Computed values

r2SCAN+rVV10 predicts that Fe2Zn (I4/mmm) has an intermediate-to-maximum principal plasma frequency ratio of 1, an α_sol (flat surface) of 36 %, a visible light transmittance of a film 10 nm thick of 29 %, a Q_LSP (−ε′/ε″) at 633 nm of 0.27, a 633 nm reflectivity of 56 % and a polarization contrast in reflectance at 633 nm of 7 points.

r2SCAN predicts that Pb4Os6O19 (I23) has an intermediate-to-maximum principal plasma frequency ratio of 1, an α_sol (flat surface) of 65 %, a visible light transmittance of a film 10 nm thick of 54 %, a Q_LSP (−ε′/ε″) at 633 nm of 0.00, a 633 nm reflectivity of 36 % and a polarization contrast in reflectance at 633 nm of 0 points.

r2SCAN gives Ti4NiBi2 (I4/mcm) an intermediate-to-maximum principal plasma frequency ratio of 1, an α_sol (flat surface) of 45 %, a visible light transmittance of a film 200 nm thick of 0.00 %, a Q_LSP (−ε′/ε″) at 555 nm of 0.00, a 555 nm reflectivity of 51 % and a polarization contrast in reflectance at 555 nm of 2 points.

r2SCAN gives BaOsSi (P4/nmm) an intermediate-to-maximum principal plasma frequency ratio of 1, an α_sol (flat surface) of 61 %, a visible light transmittance of a film 10 nm thick of 54 %, a Q_LSP (−ε′/ε″) at 633 nm of 0.00, a 633 nm reflectivity of 27 % and a polarization contrast in reflectance at 633 nm of 11 points.

r2SCAN predicts that Ca2NiSi (Pnma) (remark: only rough, in a semimetal) has an intermediate-to-maximum principal plasma frequency ratio of 0.39.

r2SCAN gives BaCu9Ge4 (I4/mcm) an intermediate-to-maximum principal plasma frequency ratio of 1, an α_sol (flat surface) of 38 %, a visible light transmittance of a film 10 nm thick of 19 %, a Q_LSP (−ε′/ε″) at 633 nm of 0.22, a 633 nm reflectivity of 64 % and a polarization contrast in reflectance at 633 nm of 7 points.

r2SCAN predicts that Cu5Au (Cmmm) has an intermediate-to-maximum principal plasma frequency ratio of 0.97, an α_sol (flat surface) of 20 %, a Q_LSP (−ε′/ε″) at 1064 nm of 6.59, a 1064 nm reflectivity of 96 % and a polarization contrast in reflectance at 1064 nm of 0 points.

r2SCAN gives HoMgSn (I4/mmm) an intermediate-to-maximum principal plasma frequency ratio of 1, an α_sol (flat surface) of 50 %, a visible light transmittance of a film 10 nm thick of 27 %, a Q_LSP (−ε′/ε″) at 633 nm of 0.00, a 633 nm reflectivity of 44 % and a polarization contrast in reflectance at 633 nm of 6 points.

r2SCAN predicts that CaPdPb (P-62m) has an intermediate-to-maximum principal plasma frequency ratio of 0.78, an α_sol (flat surface) of 43 %, a visible light transmittance of a film 10 nm thick of 24 %, a Q_LSP (−ε′/ε″) at 300 nm of 0.1733, a 300 nm reflectivity of 43 % and a polarization contrast in reflectance at 300 nm of 5 points.

r2SCAN gives ScV2Al4 (I4/mmm) an intermediate-to-maximum principal plasma frequency ratio of 1, an α_sol (flat surface) of 48 %, a visible light transmittance of a film 10 nm thick of 18 %, a Q_LSP (−ε′/ε″) at 633 nm of 0.00, a 633 nm reflectivity of 52 % and a polarization contrast in reflectance at 633 nm of 5 points.

r2SCAN gives Pd3Zn4 (Immm) an intermediate-to-maximum principal plasma frequency ratio of 0.78, an α_sol (flat surface) of 29 %, a visible light transmittance of a film 10 nm thick of 35 %, a Q_LSP (−ε′/ε″) at 532 nm of 0.56, a 532 nm reflectivity of 59 % and a polarization contrast in reflectance at 532 nm of 18 points.

r2SCAN gives Ca3Cu2Al7 (R-3m) an intermediate-to-maximum principal plasma frequency ratio of 1, an α_sol (flat surface) of 35 %, a visible light transmittance of a film 10 nm thick of 21.4 %, a Q_LSP (−ε′/ε″) at 555 nm of 0.33, a 555 nm reflectivity of 60 % and a polarization contrast in reflectance at 555 nm of 1 points.

r2SCAN+rVV10 gives Ho4GaSe3 (I4/mmm) an intermediate-to-maximum principal plasma frequency ratio of 1, an α_sol (flat surface) of 55 %, a visible light transmittance of a film 10 nm thick of 44 %, a Q_LSP (−ε′/ε″) at 633 nm of 0.00, a 633 nm reflectivity of 42 % and a polarization contrast in reflectance at 633 nm of 4 points.

r2SCAN predicts that TmTaGe (P4/nmm) has an intermediate-to-maximum principal plasma frequency ratio of 1, an α_sol (flat surface) of 50 %, a visible light transmittance of a film 200 nm thick of 0.00 %, a Q_LSP (−ε′/ε″) at 555 nm of 0.00, a 555 nm reflectivity of 47 % and a polarization contrast in reflectance at 555 nm of 4 points.

r2SCAN predicts that Hf2Zr3N4 (P-3m1) has an intermediate-to-maximum principal plasma frequency ratio of 1, an α_sol (flat surface) of 36 %, a visible light transmittance of a film 10 nm thick of 44 %, a Q_LSP (−ε′/ε″) at 633 nm of 0.82, a 633 nm reflectivity of 62 % and a polarization contrast in reflectance at 633 nm of 12 points.

r2SCAN+rVV10 predicts that In2SnBi2 (C2/m) has an intermediate-to-maximum principal plasma frequency ratio of 1, an α_sol (flat surface) of 18 %, a visible light transmittance of a film 200 nm thick of 0.00 %, a Q_LSP (−ε′/ε″) at 555 nm of 0.80, a 555 nm reflectivity of 73 % and a polarization contrast in reflectance at 555 nm of 15 points.

r2SCAN predicts that Fe2Co3Ga (P-3m1) has an intermediate-to-maximum principal plasma frequency ratio of 1, an α_sol (flat surface) of 40 %, a visible light transmittance of a film 10 nm thick of 18 %, a Q_LSP (−ε′/ε″) at 633 nm of 0.00, a 633 nm reflectivity of 60 % and a polarization contrast in reflectance at 633 nm of 0 points.

r2SCAN gives Sr2ZnIn3 (Cm) an intermediate-to-maximum principal plasma frequency ratio of 0.84, an α_sol (flat surface) of 43 %, a visible light transmittance of a film 10 nm thick of 17 %, a Q_LSP (−ε′/ε″) at 633 nm of 0.00, a 633 nm reflectivity of 58 % and a polarization contrast in reflectance at 633 nm of 3 points.

r2SCAN+rVV10 predicts that Sc5GeTe4 (I4/m) has an intermediate-to-maximum principal plasma frequency ratio of 0.77, an α_sol (flat surface) of 61 %, a visible light transmittance of a film 200 nm thick of 0.00 %, a Q_LSP (−ε′/ε″) at 555 nm of 0.00, a 555 nm reflectivity of 34 % and a polarization contrast in reflectance at 555 nm of 4 points.

r2SCAN+rVV10 gives Dy4SnTe3 (R-3m) an intermediate-to-maximum principal plasma frequency ratio of 1, an α_sol (flat surface) of 56 %, a visible light transmittance of a film 10 nm thick of 45 %, a Q_LSP (−ε′/ε″) at 1064 nm of 0.66, a 1064 nm reflectivity of 60 % and a polarization contrast in reflectance at 1064 nm of 8 points.

r2SCAN predicts that Ta5B6 (Cmmm) has an intermediate-to-maximum principal plasma frequency ratio of 0.96, an α_sol (flat surface) of 40 %, a visible light transmittance of a film 10 nm thick of 24.3 %, a Q_LSP (−ε′/ε″) at 555 nm of 0.01, a 555 nm reflectivity of 52 % and a polarization contrast in reflectance at 555 nm of 5 points.

r2SCAN predicts that Er4GaTe3 (Cmmm) has an intermediate-to-maximum principal plasma frequency ratio of 0.93, an α_sol (flat surface) of 61 %, a visible light transmittance of a film 10 nm thick of 51 %, a Q_LSP (−ε′/ε″) at 300 nm of 0.00, a 300 nm reflectivity of 31 % and a polarization contrast in reflectance at 300 nm of 2 points.

r2SCAN predicts that Zr8Sn4CN3 (P-3m1) has an intermediate-to-maximum principal plasma frequency ratio of 1, an α_sol (flat surface) of 41 %, a visible light transmittance of a film 200 nm thick of 0.00 %, a Q_LSP (−ε′/ε″) at 555 nm of 0.00, a 555 nm reflectivity of 51 % and a polarization contrast in reflectance at 555 nm of 0 points.

r2SCAN+rVV10 predicts that BiSc4Te3 (I4/mmm) has an intermediate-to-maximum principal plasma frequency ratio of 1, an α_sol (flat surface) of 57 %, a visible light transmittance of a film 10 nm thick of 52 %, a Q_LSP (−ε′/ε″) at 633 nm of 0.00, a 633 nm reflectivity of 27 % and a polarization contrast in reflectance at 633 nm of 1 points.